Simulation summary

Si-O cleavage by aqueous acetic acid in a Si(OH)F2-OSiH3 cluster representing SiO2, extra explicit waters: 3, etchant: 1 M, mechanism: associative / ωB97M-V/SMD//B3LYP-D4 (remark: this method missed its lab check; in ωB97M-V/SMD it lies below a neighboring minimum, so is no barrier from that side) / Gibbs free energy of the first transition state (Si-O bond formation) relative to the separated reactants at 25 °C: 32.2 kJ mol⁻¹
the aqueous cleavage of the Ge-Ge bond of GeF3-GeH3 (a cluster model of germanium) by HF, 3 further explicit waters, etchant at 1 mol/L, associative path / r2SCAN-D4/SMD//B3LYP-D4 (remark: this method missed its lab check; in ωB97M-V/SMD it lies below a neighboring minimum, so is no barrier from that side) / Gibbs free energy of the first transition state (Ge-F bond formation and H transfer) relative to the separated reactants at 25 °C: 21.0 kJ mol⁻¹
Si–Si bond rupture in aqueous medium with OH⁻ as the etching species (silicon represented by the cluster SiH(SiH3)F–SiH3), extra explicit waters: 3, etchant: 1 M, mechanism: associative / ωB97M-V/SMD//B3LYP-D4 (remark: this method missed its lab check; in ωB97M-V/SMD it lies below a neighboring minimum, so is no barrier from that side) / first transition-state Gibbs energy referenced to infinitely separated reactants (silicon–oxygen bond formation and 2 hydrogen transfers, 25 °C): 30.0 kJ mol⁻¹ / relative Gibbs energy of the third transition state (hydrogen transfer, 25 °C, separated reactants = 0): -9.4 kJ mol⁻¹
the aqueous cleavage of the Si-O bond of Si(CH(CH3)2)(OH)2-OSiH3 (a cluster model of a low-k film or a silane's monolayer) by water, 3 further explicit waters, in pure water, associative path / LC-ωPBE-D3(BJ)/SMD//B3LYP-D4 (remark: this method missed its lab check; in ωB97M-V/SMD it lies below a neighboring minimum, so is no barrier from that side) / first transition-state Gibbs energy referenced to infinitely separated reactants (silicon–oxygen bond formation and 2 hydrogen transfers, 25 °C): 105.9 kJ mol⁻¹ / ΔG(separated reactants → TS2) for Si–O bond cleavage with transfer of hydrogen at 25 °C: 104.3 kJ mol⁻¹
aqueous cleavage of the Si-C bond of Si(OH)3-CH2Cl (a cluster model of a low-k film, as made or after a plasma) by water, neat H₂O, associative path, 3 added explicit H₂O / ωB97M-V/SMD//B3LYP-D4 (remark: this method missed its lab check; in ωB97M-V/SMD it lies below a neighboring minimum, so is no barrier from that side) / Gibbs free energy of the first transition state (Si-O bond formation) relative to the separated reactants at 25 °C: 53.1 kJ mol⁻¹
aqueous Al(OH)2(H2O)-NHAl(OH)2(H2O) + Cl⁻ reaction (Al–N cleavage, AlN cluster model), 1 M etchant, 3 more waters treated explicitly, bond from the metal to the incoming group forms first / ωB97M-V/C-PCM//B3LYP-D4 (remark: this method missed its lab check; in ωB97M-V/SMD it lies below a neighboring minimum, so is no barrier from that side; includes the metal's uptake of water; the metal may hold too few waters; forms with a further bridge, which can be much lower, were left out) / Gibbs free energy of the first transition state (Al-Cl bond formation) relative to the separated reactants at 25 °C: 8.2 kJ mol⁻¹
NH3-assisted hydrolysis of the Si–N bond in the silicon nitride cluster model SiF3-N(SiH3)2 in aqueous solution, extra explicit waters: 3, etchant: 1 M, mechanism: associative / ωB97M-V/SMD//B3LYP-D4 (remark: this method missed its lab check; no saddle was found, so a constrained structure stands in for it) / Gibbs free energy of the first transition state (Si-O bond formation) relative to the separated reactants at 25 °C: 33.0 kJ mol⁻¹
aqueous cleavage of the B-O bond of [B(OH)F2-OSiH3]⁻ (a cluster model of borosilicate glass) by water, 3 further explicit waters, in pure water, dissociative path / ωB97M-V/C-PCM//B3LYP-D4 (remark: this method missed its lab check; no saddle was found, so a constrained structure stands in for it) / Gibbs energy of the first transition state relative to the separated reactants (B-O breaks, 25 °C): 104.8 kJ/mol
aqueous-phase scission of the silicon–oxygen bond in Si(OSiH3)F2-OSiH3 (a molecular model for SiO2) by H2O2 (whose oxygen–oxygen bond stays intact), extra explicit waters: 3, etchant: 1 M, mechanism: associative / r2SCAN-D4/SMD//B3LYP-D4 (remark: this method missed its lab check; in ωB97M-V/SMD it lies below a neighboring minimum, so is no barrier from that side) / Gibbs free energy of the first transition state (Si-O bond formation and H transfer) relative to the separated reactants at 25 °C: 39.3 kJ mol⁻¹
Si-N acid hydrolysis step in wet etching of H-rich nitride or polysilazane by aqueous H3O⁺ (cluster model SiH3-NHSiH3), extra explicit waters: 3, etchant: 1 M, mechanism: associative / PBE0-D3(BJ)/SMD//B3LYP-D4 (remark: this method missed its lab check; no saddle was found, so a constrained structure stands in for it) / Gibbs free energy of the first transition state (Si-O bond formation) relative to the separated reactants at 25 °C: 38.2 kJ mol⁻¹ / ΔG(separated reactants → TS2) for Si–N bond cleavage with transfer of hydrogen at 25 °C: 32.0 kJ mol⁻¹
aqueous Ti-O scission with the HF/H3O⁺ pair as the etchant (Ti(OH)2F-OTi(OH)3 cluster for TiO2), 1 M pre-complexed etchant, +3 explicit H2O, new metal-ligand bond forms first / ωB97M-V/C-PCM//B3LYP-D4 (remark: this method missed its lab check; the vibrations don't confirm a saddle; includes the metal's uptake of water; the metal may hold too few waters; forms with a further bridge, which can be much lower, were left out) / first transition-state Gibbs energy referenced to infinitely separated reactants (titanium–fluorine bond formation and 2 hydrogen transfers, 25 °C): 36.8 kJ mol⁻¹
aqueous GeHF2-SiH3 + F⁻ reaction (Ge–Si cleavage, SiGe cluster model), extra explicit waters: 3, etchant: 1 M, mechanism: associative / ωB97M-V/SMD//B3LYP-D4 (remark: this method missed its lab check; no saddle was found, so a constrained structure stands in for it; in ωB97M-V/SMD it lies below a neighboring minimum, so is no barrier from that side) / Gibbs free energy of the first transition state (Ge-F bond formation) relative to the separated reactants at 25 °C: 33.3 kJ mol⁻¹
aqueous SiF3-OSi(OH)2F + F⁻ reaction (Si–O cleavage, SiO2 cluster model), extra explicit waters: 3, etchant: 1 M, mechanism: associative / r2SCAN-D4/SMD//B3LYP-D4 (remark: this method missed its lab check; no saddle was found, so a constrained structure stands in for it; in ωB97M-V/SMD it lies below a neighboring minimum, so is no barrier from that side) / Gibbs free energy of the first transition state (Si-F bond formation) relative to the separated reactants at 25 °C: -5.7 kJ mol⁻¹
cleavage of the Si-H bond in SiF3-H by aqueous F⁻, extra explicit waters: 3, etchant: 1 M, mechanism: associative / ωB97M-V/C-PCM//B3LYP-D4 (remark: this method missed its lab check; no saddle was found, so a constrained structure stands in for it) / Gibbs free energy of the first transition state (Si-F bond formation) relative to the separated reactants at 25 °C: 35.6 kJ mol⁻¹
Si-O bond breaking by acid hydrolysis (H3O⁺, aqueous) in the Si(OH)3-OSiH3 cluster model of SiO2, 1 further explicit water, etchant at 1 mol/L, associative path / PBE0-D3(BJ)/SMD//B3LYP-D4 (remark: this method missed its lab check; in ωB97M-V/SMD it lies below a neighboring minimum, so is no barrier from that side; with so few waters the separated reactants lie too high, so the etchant seems too reactive) / Gibbs free energy of the first transition state (Si-O bond formation and H transfer) relative to the separated reactants at 25 °C: 74.7 kJ mol⁻¹ / ΔG(separated reactants → TS2) for Si–O bond cleavage with transfer of hydrogen at 25 °C: 79.4 kJ mol⁻¹
Si–Cl bond rupture in liquid water by H2O attack on SiH(SiH3)2–Cl (a model cluster for halogen-etched Si), neat H₂O, associative path, 3 added explicit H₂O / LC-ωPBE-D3(BJ)/SMD//B3LYP-D4 (remark: this method missed its lab check; no saddle was found, so a constrained structure stands in for it) / Gibbs free energy of the first transition state (Si-O bond formation) relative to the separated reactants at 25 °C: 27.7 kJ mol⁻¹
HF2⁻ attack on the germanium model cluster Ge(GeH3)2F-H in water with cleavage of the Ge–H bond, extra explicit waters: 3, etchant: 1 M, mechanism: associative / r2SCAN-D4/SMD//B3LYP-D4 (remark: this method missed its lab check; no saddle was found, so a constrained structure stands in for it) / Gibbs free energy of the first transition state (Ge-F bond formation) relative to the separated reactants at 25 °C: 32.9 kJ mol⁻¹
Si-N bond scission by aqueous H2SO4 in Si(NHSiH3)3-NH2 (a model cluster for Si3N4), with 3 extra water molecules treated explicitly, 1 mol L⁻¹ preassembled etchant, via an associative pathway / ωB97M-V/C-PCM//B3LYP-D4 (remark: this method missed its lab check; in ωB97M-V/SMD it lies below a neighboring minimum, so is no barrier from that side) / Gibbs free energy of the first transition state (Si-O bond formation and H transfer) relative to the separated reactants at 25 °C: -21.0 kJ mol⁻¹
OH⁻-induced splitting of Ge(SiH3)F2-SiH3 (SiGe model cluster) at its Ge–Si bond under aqueous conditions, extra explicit waters: 3, etchant: 1 M, mechanism: associative / ωB97M-V/SMD//B3LYP-D4 (remark: this method missed its lab check; no saddle was found, so a constrained structure stands in for it) / Gibbs free energy of the first transition state (Ge-O bond formation) relative to the separated reactants at 25 °C: 28.1 kJ mol⁻¹
OH⁻-induced splitting of GeHF2-SiH3 (SiGe model cluster) at its Ge–Si bond under aqueous conditions, extra explicit waters: 3, etchant: 1 M, mechanism: associative / LC-ωPBE-D3(BJ)/SMD//B3LYP-D4 (remark: this method missed its lab check; no saddle was found, so a constrained structure stands in for it; in ωB97M-V/SMD it lies below a neighboring minimum, so is no barrier from that side) / Gibbs free energy of the first transition state (Ge-O bond formation) relative to the separated reactants at 25 °C: 33.5 kJ mol⁻¹
Si-O bond-breaking reaction in wet etching of borosilicate glass (modeled as a SiF3-OB(OH)2 cluster) by aqueous H3PO4, extra explicit waters: 3, etchant: 1 M, mechanism: associative / ωB97M-V/C-PCM//B3LYP-D4 (remark: this method missed its lab check; in ωB97M-V/SMD it lies below a neighboring minimum, so is no barrier from that side) / Gibbs free energy of the first transition state (Si-O bond formation) relative to the separated reactants at 25 °C: 24.0 kJ mol⁻¹ / relative Gibbs energy of the third transition state (hydrogen transfer, 25 °C, separated reactants = 0): 10.7 kJ mol⁻¹ / ΔG_TS4 relative to the sum of the isolated reactants (H transfer, T = 25 °C): 27.2 kJ mol⁻¹ / Gibbs energy of the fifth transition state relative to the separated reactants (Si-O breaks and H transfer, 25 °C): 24.4 kJ/mol
H2SO4-assisted hydrolysis of the Si–N bond in the silicon nitride cluster model Si(NHSiH3)2F-NHSiH3 in aqueous solution, with 3 extra water molecules treated explicitly, 1 mol L⁻¹ preassembled etchant, via an associative pathway / PBE0-D3(BJ)/SMD//B3LYP-D4 (remark: this method missed its lab check; no saddle was found, so a constrained structure stands in for it) / Gibbs free energy of the first transition state (Si-O bond formation) relative to the separated reactants at 25 °C: 42.3 kJ mol⁻¹
aqueous cleavage of the Si-O bond of Si(OH)2-O in the ring Si(OH)2O(SiH2O)3 (a cluster model of SiO2) by acid hydrolysis with H3O⁺, extra explicit waters: 3, etchant: 1 M, mechanism: associative / r2SCAN-D4/SMD//B3LYP-D4 (remark: this method missed its lab check; in ωB97M-V/SMD it lies below a neighboring minimum, so is no barrier from that side; probably too high, as the hydronium must stay beside the bond) / Gibbs free energy of the first transition state (Si-O bond formation) relative to the separated reactants at 25 °C: 80.6 kJ mol⁻¹ / G(TS2) − G(separated reactants) for H transfer at 25 °C: 83.4 kJ mol⁻¹
neutral Si–O bond hydrolysis in Si(OH)3–OSi(OH)3 (SiO2 cluster model) in water, neat H₂O, associative path, 2 added explicit H₂O / PBE0-D3(BJ)/SMD//B3LYP-D4 (remark: this method missed its lab check; in ωB97M-V/SMD it lies below a neighboring minimum, so is no barrier from that side) / Gibbs free energy of the first transition state (Si-O bond formation) relative to the separated reactants at 25 °C: 55.5 kJ mol⁻¹ / G(TS2) − G(separated reactants) for H transfer at 25 °C: 75.9 kJ mol⁻¹
Si-H bond cleavage in Si(GeH3)F2-H (SiGe cluster model) by aqueous HF2⁻, extra explicit waters: 3, etchant: 1 M, mechanism: associative / ωB97M-V/SMD//B3LYP-D4 (remark: this method missed its lab check; in ωB97M-V/SMD it lies below a neighboring minimum, so is no barrier from that side) / Gibbs free energy of the first transition state (Si-F bond formation) relative to the separated reactants at 25 °C: 17.9 kJ mol⁻¹
NH2O⁻-induced splitting of GeH2(SiH3)-SiH3 (SiGe model cluster) at its Ge–Si bond under aqueous conditions, extra explicit H2O: 3, etchant: 1 mol/L, pathway: direct, no adduct / LC-ωPBE-D3(BJ)/SMD//B3LYP-D4 (remark: this method missed its lab check; no saddle was found, so a constrained structure stands in for it) / TS1 Gibbs energy minus the sum of the isolated reactant Gibbs energies (Ge-O formation, Ge-Si scission, T = 25 °C): 123.0 kJ mol⁻¹
the aqueous cleavage of the Ge-Si bond of GeH2(SiH3)-SiH3 (a cluster model of SiGe) by OH⁻, 3 further explicit waters, etchant at 1 mol/L, direct path with no adduct / DLPNO-CCSD(T)/CBS//B3LYP-D4 plus ωB97M-V/SMD solvation (remark: this method missed its lab check; no saddle was found, so a constrained structure stands in for it) / TS1 Gibbs energy at 25 °C referenced to the separated reactants (germanium–oxygen bond formation, germanium–silicon bond cleavage and hydrogen transfer): 127.1 kJ mol⁻¹
oxidation of the Si–H bond in SiHF2-H by HO2⁻ in water, with 3 extra water molecules treated explicitly, 1 mol L⁻¹ etchant, oxidation via a multistep mechanism / LC-ωPBE-D3(BJ)/SMD//B3LYP-D4 (remark: this method missed its lab check; no saddle was found, so a constrained structure stands in for it) / Gibbs free energy of the first transition state (Si-O bond formation and H transfer) relative to the separated reactants at 25 °C: 21.1 kJ mol⁻¹
the aqueous oxidation of the Si-Si bond of Si(SiH3)F2-SiH3 (a cluster model of silicon) by H2SO5, 3 further explicit waters, etchant at 1 mol/L, its parts already together, multistep oxidation / ωB97M-V/SMD//B3LYP-D4 (remark: this method missed its lab check; in ωB97M-V/SMD it lies below a neighboring minimum, so is no barrier from that side) / Gibbs free energy of the first transition state (Si-O bond formation and H transfer) relative to the separated reactants at 25 °C: 57.3 kJ mol⁻¹
the aqueous cleavage of the Si-O bond of SiF3-OSi(OSiH3)3 (a cluster model of SiO2) by OH⁻, 3 further explicit waters, etchant at 1 mol/L, associative path / ωB97M-V/SMD//B3LYP-D4 (remark: this method missed its lab check; no saddle was found, so a constrained structure stands in for it) / Gibbs free energy of the first transition state (Si-O bond formation and H transfer) relative to the separated reactants at 25 °C: 34.7 kJ mol⁻¹
aqueous Ge(SiH3)2(OH)-SiH3 + F⁻ reaction (Ge–Si cleavage, SiGe cluster model), extra explicit waters: 3, etchant: 1 M, mechanism: associative / ωB97M-V/C-PCM//B3LYP-D4 (remark: this method missed its lab check; no saddle was found, so a constrained structure stands in for it) / Gibbs free energy of the first transition state (Ge-F bond formation) relative to the separated reactants at 25 °C: 59.5 kJ mol⁻¹
wet chemical oxidation of the Ge-Si bond in SiGe (cluster model GeH(SiH3)F-SiH3) by HO2⁻ in water, with 3 extra water molecules treated explicitly, 1 mol L⁻¹ etchant, oxidation via a multistep mechanism / ωB97M-V/C-PCM//B3LYP-D4 (remark: this method missed its lab check; no saddle was found, so a constrained structure stands in for it) / Gibbs free energy of the first transition state (Ge-O bond formation) relative to the separated reactants at 25 °C: 18.2 kJ mol⁻¹